Calculated properties

Fe6Ga2N in #123, biaxial ε∥ = +2.4%, (001) plane by SevenNet-l3i5 (machine-learned potential) -> cell volume per atom 11.4 Å³/atom
Ta8Co in #139, biaxial ε∥ = -1%, (001) plane by EAM (force field) -> cell volume per atom 17.2 Å³/atom
Hf3SnS7Se in #156 by rev-vdW-DF2 -> cell volume per atom 22.6 Å³/atom
Y2SiCrO8 in #82, pressure: 2 GPa by DFT-PBEsol -> cell volume per atom 11.0 Å³/atom